Ga₂PdMgLa (space group #44) by r2SCAN -> Ga 4s electron count per atom (filled states) 1.2, Ga 4s-band center vs. E_F (occupied states) -6.29 eV, Ga 4p electron count per atom (filled states) 2.4, Ga 4p-band center vs. E_F (occupied states) -2.33 eV
WInMg₂O₆ (space group #1) by r2SCAN+U -> In 5s electron count per atom (filled states) 0.5, occupied In 5s band centre relative to the VBM -6.95 eV, In 5p electron count per atom (filled states) 0.7, occupied In 5p band centre relative to the VBM -5.44 eV, W 5d electron count per atom (filled states) 3.2, occupied W 5d band centre relative to the VBM -5.16 eV
La7Os4C9 (space group C2/m) by r2SCAN -> La 5d electron count per atom (filled states) 2.0, La 5d-band center vs. E_F (occupied states) -2.83 eV, La 4f electron count per atom (filled states) 0.2, La 4f-band center vs. E_F (occupied states) -2.19 eV, Os 5d electron count per atom (filled states) 6.6, Os 5d-band center vs. E_F (occupied states) -3.50 eV
Ni₉Ti₂Zr (space group #160) by r2SCAN -> Zr 4d electron count per atom (filled states) 3.4, Zr 4d-band center vs. E_F (occupied states) -3.44 eV, Ti 3d electron count per atom (filled states) 2.9, Ti 3d-band center vs. E_F (occupied states) -2.80 eV, Ni 3d electron count per atom (filled states) 8.8, Ni 3d-band center vs. E_F (occupied states) -2.32 eV
Pt₆Ba₂SiAs (space group #166) by r2SCAN -> As 4s electron count per atom (filled states) 1.5, As 4s-band center vs. E_F (occupied states) -12.90 eV, As 4p electron count per atom (filled states) 3.8, As 4p-band center vs. E_F (occupied states) -4.98 eV
SnNi₁₂Mn₃ (space group #123) by r2SCAN -> Sn 5p electron count per atom (filled states) 3.1, Sn 5p-band center vs. E_F (occupied states) -4.67 eV
Tb3Si2S8I (space group C2/c) by r2SCAN -> Tb 5d electron count per atom (filled states) 1.7, Si 3p electron count per atom (filled states) 2.2, S 3p electron count per atom (filled states) 4.7, occupied S 3p band centre relative to the VBM -2.40 eV, I 5p electron count per atom (filled states) 5.3, occupied I 5p band centre relative to the VBM -1.17 eV
InCuPtTi (space group #216) by r2SCAN -> In 5s electron count per atom (filled states) 1.2, In 5s-band center vs. E_F (occupied states) -6.88 eV, In 5p electron count per atom (filled states) 2.7, In 5p-band center vs. E_F (occupied states) -3.61 eV